Simulation summary

formula, symmetry, method, result
intermetallic Zr2Nb3Ga4, P2_1/c, r²SCAN, "electrons per atom (filled shells, Zr 4d) 3.0; band centre from the Fermi level (filled shells, Zr 4d) -1.55 eV; electrons per atom (filled shells, Nb 4d) 4.3; band centre from the Fermi level (filled shells, Nb 4d) -1.69 eV; electrons per atom (filled shells, Ga 4s) 1.0; band centre from the Fermi level (filled shells, Ga 4s) -6.63 eV"
C8H12BiCu2I5N4, P-1, r2SCAN+rVV10, "electrons per atom (filled shells, Bi 6s) 2.0; band centre from the valence band top (filled shells, Bi 6s) -10.80 eV; electrons per atom (filled shells, Bi 6p) 2.0; band centre from the valence band top (filled shells, Bi 6p) -3.68 eV; electrons per atom (filled shells, Cu 3d) 9.7; band centre from the valence band top (filled shells, Cu 3d) -0.81 eV"
La6SbSe5, C2/m, r2SCAN+rVV10, "electrons per atom (filled shells, La 5d) 2.1; electrons per atom (filled shells, La 4f) 0.2; band centre from the Fermi level (filled shells, La 4f) -2.21 eV; electrons per atom (filled shells, Sb 5s) 1.4; band centre from the Fermi level (filled shells, Sb 5s) -9.44 eV; electrons per atom (filled shells, Sb 5p) 3.7"
Ca2Pd3AgSb4, P-4m2, r²SCAN, "electrons per atom (filled shells, Pd 4d) 9.4; band centre from the Fermi level (filled shells, Pd 4d) -3.36 eV; electrons per atom (filled shells, Ag 4d) 9.8; band centre from the Fermi level (filled shells, Ag 4d) -5.23 eV; electrons per atom (filled shells, Sb 5s) 1.7; band centre from the Fermi level (filled shells, Sb 5s) -9.63 eV"
C18H14N2, C2/c, r2SCAN+rVV10, "electrons per atom (filled shells, C 2p) 2.8; band centre from the valence band top (filled shells, C 2p) -4.81 eV; electrons per atom (filled shells, H 1s) 0.7; band centre from the valence band top (filled shells, H 1s) -5.82 eV; electrons per atom (filled shells, N 2p) 3.5; band centre from the valence band top (filled shells, N 2p) -3.50 eV"
KNa4CuO2Te, P4/mmm, r²SCAN, "electrons per atom (filled shells, Te 5s) 1.8; band centre from the valence band top (filled shells, Te 5s) -9.64 eV; electrons per atom (filled shells, Te 5p) 5.3; band centre from the valence band top (filled shells, Te 5p) -1.21 eV"
lanthanum manganese oxide LaMn7O12, C2/m, r2SCAN+U, "electrons per atom (filled shells, O 2p) 5.0; band centre from the Fermi level (filled shells, O 2p) -4.46 eV"
intermetallic Y2CoNiAl4, Amm2, r²SCAN, "electrons per atom (filled shells, Al 3p) 2.3; band centre from the Fermi level (filled shells, Al 3p) -2.78 eV"
intermetallic La2Ni3CuSn4, P-4m2, r²SCAN, "electrons per atom (filled shells, Cu 3d) 9.7; band centre from the Fermi level (filled shells, Cu 3d) -3.24 eV; electrons per atom (filled shells, Sn 5s) 1.4; band centre from the Fermi level (filled shells, Sn 5s) -7.69 eV; electrons per atom (filled shells, Sn 5p) 2.9; band centre from the Fermi level (filled shells, Sn 5p) -2.84 eV"
barium manganese nitride Ba5MnN5, C2/m, r²SCAN, "electrons per atom (filled shells, Ba 5p) 5.9; band centre from the valence band top (filled shells, Ba 5p) -13.36 eV; electrons per atom (filled shells, Mn 3d) 5.0; band centre from the valence band top (filled shells, Mn 3d) -4.53 eV; electrons per atom (filled shells, N 2p) 4.4; band centre from the valence band top (filled shells, N 2p) -2.76 eV"
potassium hexafluororuthenate(V) (KRuF6), R-3m, r²SCAN, "electrons per atom (filled shells, K 3p) 6.0; band centre from the valence band top (filled shells, K 3p) -10.04 eV; electrons per atom (filled shells, Ru 4d) 5.2; band centre from the valence band top (filled shells, Ru 4d) -4.11 eV; electrons per atom (filled shells, F 2p) 5.5; band centre from the valence band top (filled shells, F 2p) -2.81 eV"
CsAc2(IO6)(O2), P2/m, r²SCAN, "electrons per atom (filled shells, I 5p) 1.4; band centre from the valence band top (filled shells, I 5p) -6.45 eV; electrons per atom (filled shells, O 2p) 4.7; band centre from the valence band top (filled shells, O 2p) -2.75 eV"
C13H15ClN2O4, P-1, r2SCAN+rVV10, "electrons per atom (filled shells, C 2p) 2.7; band centre from the valence band top (filled shells, C 2p) -5.58 eV; electrons per atom (filled shells, H 1s) 0.7; band centre from the valence band top (filled shells, H 1s) -5.91 eV; electrons per atom (filled shells, O 2p) 4.4; band centre from the valence band top (filled shells, O 2p) -4.53 eV"
K2CdZr3S8, R3m, r2SCAN+rVV10, "electrons per atom (filled shells, K 3p) 6.0; band centre from the valence band top (filled shells, K 3p) -13.25 eV; electrons per atom (filled shells, Cd 4d) 10; band centre from the valence band top (filled shells, Cd 4d) -7.55 eV; electrons per atom (filled shells, Zr 4d) 2.5; electrons per atom (filled shells, S 3p) 4.8"
intermetallic Cr2NiIr9, P4/mmm, r²SCAN, "electrons per atom (filled shells, Cr 3d) 5.0; band centre from the Fermi level (filled shells, Cr 3d) -2.55 eV; electrons per atom (filled shells, Ni 3d) 8.7; band centre from the Fermi level (filled shells, Ni 3d) -2.21 eV; electrons per atom (filled shells, Ir 5d) 7.9; band centre from the Fermi level (filled shells, Ir 5d) -3.74 eV"
Ta5Nb4Rh, P4/mmm, r²SCAN, "electrons per atom (filled shells, Ta 5d) 3.9; band centre from the Fermi level (filled shells, Ta 5d) -1.91 eV; electrons per atom (filled shells, Nb 4d) 4.3; band centre from the Fermi level (filled shells, Nb 4d) -1.77 eV; electrons per atom (filled shells, Rh 4d) 8.2; band centre from the Fermi level (filled shells, Rh 4d) -3.40 eV"
Sn4Sb2P, R-3m, r2SCAN+rVV10, "electrons per atom (filled shells, Sb 5p) 3.4; band centre from the Fermi level (filled shells, Sb 5p) -2.92 eV; electrons per atom (filled shells, P 3p) 3.7; band centre from the Fermi level (filled shells, P 3p) -3.37 eV"
intermetallic MgRhCuZn, F-43m, r²SCAN, "electrons per atom (filled shells, Rh 4d) 8.9; band centre from the Fermi level (filled shells, Rh 4d) -2.37 eV; electrons per atom (filled shells, Cu 3d) 9.8; band centre from the Fermi level (filled shells, Cu 3d) -3.30 eV; electrons per atom (filled shells, Zn 3d) 10; band centre from the Fermi level (filled shells, Zn 3d) -7.33 eV"
sodium boride Na3B20, Cmmm, r²SCAN, "electrons per atom (filled shells, B 2p) 2.4; band centre from the Fermi level (filled shells, B 2p) -4.56 eV"
LiAcOI2, P4/nmm, r2SCAN+rVV10, "electrons per atom (filled shells, I 5p) 5.4; band centre from the valence band top (filled shells, I 5p) -1.44 eV"
iron tin fluoride FeSn2F6, P-1, r2SCAN+U+rVV10, "electrons per atom (filled shells, Fe 3d) 6.1; band centre from the valence band top (filled shells, Fe 3d) -3.28 eV; electrons per atom (filled shells, Sn 5s) 1.8; band centre from the valence band top (filled shells, Sn 5s) -3.71 eV; electrons per atom (filled shells, Sn 5p) 0.8; band centre from the valence band top (filled shells, Sn 5p) -4.57 eV"
Ti8CN4, R-3m, r²SCAN, "electrons per atom (filled shells, Ti 3d) 2.7; band centre from the Fermi level (filled shells, Ti 3d) -2.62 eV; electrons per atom (filled shells, C 2p) 3.4; band centre from the Fermi level (filled shells, C 2p) -3.64 eV; electrons per atom (filled shells, N 2p) 4.1; band centre from the Fermi level (filled shells, N 2p) -5.60 eV"
strontium nickel iridium silicide SrNiIrSi2, I-4m2, r²SCAN, "electrons per atom (filled shells, Ni 3d) 8.9; band centre from the Fermi level (filled shells, Ni 3d) -2.53 eV; electrons per atom (filled shells, Ir 5d) 8.2; band centre from the Fermi level (filled shells, Ir 5d) -3.71 eV; electrons per atom (filled shells, Si 3p) 3.1; band centre from the Fermi level (filled shells, Si 3p) -3.70 eV"
rhodium gallium germanide Rh5Ga2Ge, Pbam, r²SCAN, "electrons per atom (filled shells, Ge 4s) 1.3; band centre from the Fermi level (filled shells, Ge 4s) -9.86 eV; electrons per atom (filled shells, Ge 4p) 2.6; band centre from the Fermi level (filled shells, Ge 4p) -4.49 eV"
C36H34N2NiO6, P-1, r2SCAN+rVV10, "electrons per atom (filled shells, C 2p) 2.8; band centre from the valence band top (filled shells, C 2p) -5.27 eV; electrons per atom (filled shells, O 2p) 4.7; band centre from the valence band top (filled shells, O 2p) -3.98 eV"
BaZn2GeSi, I4mm, r²SCAN, "electrons per atom (filled shells, Ba 5p) 6.0; band centre from the Fermi level (filled shells, Ba 5p) -13.72 eV; electrons per atom (filled shells, Zn 3d) 10; band centre from the Fermi level (filled shells, Zn 3d) -7.71 eV; electrons per atom (filled shells, Ge 4s) 1.6; band centre from the Fermi level (filled shells, Ge 4s) -8.76 eV"
rubidium bismuth chromium oxide RbBiCr2O8, Pnna, r²SCAN, "electrons per atom (filled shells, Rb 4p) 6.0; band centre from the valence band top (filled shells, Rb 4p) -7.98 eV; electrons per atom (filled shells, Bi 6s) 1.7; band centre from the valence band top (filled shells, Bi 6s) -7.49 eV; electrons per atom (filled shells, Bi 6p) 1.1; band centre from the valence band top (filled shells, Bi 6p) -3.72 eV"
KZnPuTe3, Cmcm, r2SCAN+rVV10, "electrons per atom (filled shells, K 3p) 6.0; band centre from the valence band top (filled shells, K 3p) -14.40 eV; electrons per atom (filled shells, Zn 3d) 10; band centre from the valence band top (filled shells, Zn 3d) -7.38 eV; electrons per atom (filled shells, Pu 6d) 2.2; electrons per atom (filled shells, Pu 5f) 5.4"
nickel dithiocyanate (Ni(SCN)2), C2/m, r2SCAN+rVV10, "electrons per atom (filled shells, S 3p) 4.2; band centre from the valence band top (filled shells, S 3p) -3.32 eV"
LaIr2Sn2, I4/mmm, r²SCAN, "electrons per atom (filled shells, La 5d) 2.1; band centre from the Fermi level (filled shells, La 5d) -2.59 eV; electrons per atom (filled shells, La 4f) 0.2; band centre from the Fermi level (filled shells, La 4f) -1.89 eV; electrons per atom (filled shells, Ir 5d) 8.1; band centre from the Fermi level (filled shells, Ir 5d) -2.83 eV"
Sn6Te5Se, C2/m, r2SCAN+rVV10, "electrons per atom (filled shells, Sn 5s) 1.9; band centre from the Fermi level (filled shells, Sn 5s) -6.73 eV; electrons per atom (filled shells, Sn 5p) 1.9; electrons per atom (filled shells, Te 5s) 1.8; band centre from the Fermi level (filled shells, Te 5s) -11.91 eV; electrons per atom (filled shells, Te 5p) 4.3"
lanthanum ruthenium carbide La2RuC4, Ibam, r²SCAN, "electrons per atom (filled shells, C 2p) 3.1; band centre from the Fermi level (filled shells, C 2p) -4.57 eV"